r2SCAN+rVV10 gives an unsupported 6-cation-layer ZrO2 (010) slab cleaved from the monoclinic P21/c phase (in-plane lattice relaxed, with areas as cut, bare) (remark: not checked against measurements) a mean effective coordination number CN_eff for cation plane 1 from the top surface and its counterpart from the bottom surface of 5.2, a mean effective coordination number CN_eff for cation plane 2 from the top surface and its counterpart from the bottom surface of 6.4 and a mean effective coordination number CN_eff for cation plane 3 from the top surface and its counterpart from the bottom surface of 6.6. r2SCAN+rVV10 predicts that an unsupported 5-cation-layer Hf0.5Zr0.5O2 (010) slab cleaved from the monoclinic P21/c phase (Hf and Zr in alternate planes, bare) (remark: not checked against measurements; it may have no barrier to the lower form; only metastable) has an effective coordination number CN_eff for cation plane 1, starting from the termination with the higher vacuum level of 5.3, an effective coordination number CN_eff for cation plane 2, starting from the termination with the higher vacuum level of 6.5, an effective coordination number CN_eff for cation plane 3, starting from the termination with the higher vacuum level of 6.6, an effective coordination number CN_eff for cation plane 4, starting from the termination with the higher vacuum level of 6.7 and an effective coordination number CN_eff for cation plane 5, starting from the termination with the higher vacuum level of 5.1. r2SCAN+rVV10 gives a Pca2_1 HfO2 (001) slab in vacuum (6 cation layers) (polar axis c, in-plane lattice relaxed, with areas as cut, bare, faces named by its polarization as cut) (remark: not checked against measurements; the film left that phase as it relaxed, and what it became depends on the search) an effective coordination number (ECoN) of cation layer 1 from the positive polar face of 4.9, an effective coordination number (ECoN) of cation layer 2 from the positive polar face of 6.2, an effective coordination number (ECoN) of cation layer 3 from the positive polar face of 6.4, an effective coordination number (ECoN) of cation layer 4 from the positive polar face of 6.4, an effective coordination number (ECoN) of cation layer 5 from the positive polar face of 6.2 and an effective coordination number (ECoN) of cation layer 6 from the positive polar face of 4.9.